DFT results

PET-OMAD-S (machine-learned potential) gives zircon-type LuVO4 (I41/amd) a lowest optical phonon at the zone centre (negative if imaginary) of 88.95 cm⁻¹. PET-OMAD-S (machine-learned potential) predicts that ordered Cd0.5Zn0.5Te (P-4m2) has a lowest optical phonon at the zone centre (negative if imaginary) of 44.14 cm⁻¹. As measured, HfSiO4 (phase not stated) has an electronic permittivity of 3.8. PBEsol predicts that HfSiO4 (hafnium orthosilicate) (F-43m) has a lowest optical phonon at the zone centre (negative if imaginary) of 54.65 cm⁻¹ and a mean electronic relative permittivity of 2.243. PBEsol predicts that zincblende Si0.5Ge0.5 (uniaxial [111] strain of +2%) has a lowest optical phonon at the zone centre (negative if imaginary) of 398.4 cm⁻¹. PBE predicts that WN2 (tungsten dinitride) (Fd-3m) (uniaxial [001] strain of +1.5%) has a lowest optical phonon at the zone centre (negative if imaginary) of 78.56 cm⁻¹. PBEsol predicts that MgBeO2 (P3m1) (uniaxial [1-100] strain of +0.5%) has a lowest optical phonon at the zone centre (negative if imaginary) of 218.5 cm⁻¹, a mean electronic relative permittivity of 3.128 and a long-wavelength refractive index (mean over directions) of 1.768. Stillinger-Weber (force field) predicts that CdHgSSe (R3m) ((0001) in-plane biaxial strain of -1%) has a lowest optical phonon at the zone centre (negative if imaginary) of 64.90 cm⁻¹. PBEsol predicts that Al2PAs (R3m) (+2.4% shear strain between [0001] and [1-100]) has a lowest optical phonon at the zone centre (negative if imaginary) of 83.98 cm⁻¹. MACE-MPA-0 (machine-learned potential) predicts that La2O2S (lanthanum oxysulfide) (P-3m1) (keeping the Ho2O2S lattice) has a lowest optical phonon at the zone centre (negative if imaginary) of 120.0 cm⁻¹. MACE-MPA-0 (machine-learned potential) gives a 2D form of BiSbTe3 a lowest optical phonon at the zone centre (negative if imaginary) of 40.64 cm⁻¹. MACE-MPA-0+D3(BJ) (machine-learned potential) gives CsBiZr2O6 (P4/mmm) a lowest optical phonon at the zone centre (negative if imaginary) of -161.9 cm⁻¹. GFN1-xTB (tight binding) gives PbSi3C4 (P3m1) (uniaxial [11-20] strain of -0.75%) a lowest optical phonon at the zone centre (negative if imaginary) of 91.67 cm⁻¹.